Computed values

| Crystal | Symmetry | Functional | Remark | Result |
|---|---|---|---|---|
| Ag$_{2}$GaBO$_{4}$ | I$\bar{4}$ | DFT (r2SCAN) | signs depend on the cell's orientation | piezoelectric strain coefficient (d14) 6.4 pC/N; piezoelectric strain coefficient (d15) -3.7 pC/N; piezoelectric strain coefficient (d31) -6.2 pC/N; piezoelectric strain coefficient (d36) 3.0 pC/N |
| BaCu$_{2}$SnS$_{4}$ | C2 | DFT (r2SCAN) | signs depend on the cell's orientation | piezoelectric strain coefficient (d34) 4.0 pC/N; piezoelectric strain coefficient (d36) 5.3 pC/N |
| ZnGaAlS$_{4}$ | I$\bar{4}$ | DFT (r2SCAN) | signs depend on the cell's orientation | piezoelectric strain coefficient (d14) 2.8 pC/N; piezoelectric strain coefficient (d15) 0.1 pC/N; piezoelectric strain coefficient (d31) 0.0 pC/N; piezoelectric strain coefficient (d36) 3.8 pC/N |
| Cu$_{2}$In$_{2}$SiS$_{6}$ | Cc | DFT (r2SCAN) | signs depend on the cell's orientation | piezoelectric strain coefficient (d31) 1.8 pC/N; piezoelectric strain coefficient (d32) 3.1 pC/N; piezoelectric strain coefficient (d33) -6.4 pC/N; piezoelectric strain coefficient (d35) -0.6 pC/N |
| CaTeO3 | P21 | DFT (r2SCAN) | signs depend on the cell's orientation | piezoelectric strain coefficient (d34) -3.7 pC/N; piezoelectric strain coefficient (d36) 4.5 pC/N |
| Cu$_{3}$TeS$_{3}$F | R3m | DFT (r2SCAN) | signs depend on the cell's orientation | piezoelectric strain coefficient (d15) 19.9 pC/N; piezoelectric strain coefficient (d22) -0.5 pC/N; piezoelectric strain coefficient (d31) 0.3 pC/N; piezoelectric strain coefficient (d33) 1.1 pC/N |
| BiCuPtS$_{3}$ | P2$_{1}$2$_{1}$2$_{1}$ | DFT (r2SCAN) | signs depend on the cell's orientation | piezoelectric strain coefficient (d14) -9.3 pC/N; piezoelectric strain coefficient (d25) 2.7 pC/N; piezoelectric strain coefficient (d36) 1.7 pC/N |
| MgAl4S7 | Pmn21 | DFT (r2SCAN) | signs depend on the cell's orientation | piezoelectric strain coefficient (d15) 19.4 pC/N; piezoelectric strain coefficient (d24) 10.7 pC/N; piezoelectric strain coefficient (d31) 3.4 pC/N; piezoelectric strain coefficient (d32) 3.4 pC/N; piezoelectric strain coefficient (d33) -1.4 pC/N |